Computed values

reaction Al(MeCp)* → Al* + (MeCp)* on Al-terminated D023-ZrAl3(110) by rev-vdW-DF2 (remark: DFT didn't follow the whole path) -> Al-C bond length in the transition state (breaking bond) 2.50 Å, absolute value of the transition-state imaginary frequency, frozen slab 67 1/cm, net Bader charge of the adsorbate at the transition state -0.61 e, ZPE correction to Ea,fwd -0.06 eV